compound; symmetry; theory; absorption of a small sphere in water (400 to 700 nm) [μm²/μm³]; absorption of a small sphere in water (700 to 1350 nm) [μm²/μm³]
hexagonal scandium trialuminide (ScAl3); P6_3/mmc, No. 194; r2SCAN; 11; 4.4
Sr2RhZn5; I4mm; r2SCAN; 29; 5.3